We ran DD-r2SCAN on a complex of the H interstitial and the H interstitial (Hᵢ–Hᵢ) in monoclinic HfO₂ (total spin moment of 1 μB in the -1 charge state and 0 μB in the -2 charge state, with a metastable structure in the -1 charge state) (remark: one charge is never the lowest (negative U); it has rearranged away from the named sites; the pair isn't bound at some charges; the carrier changes its orbital on the way; such barriers missed their lab check, and real ones can be far lower) and found that its classical thermal barrier for electron capture from the 1D configuration-coordinate model, starting charge state -1 is 0.27 eV and its Marcus barrier height for electron trapping at the defect with charge -1 is 0.25 eV.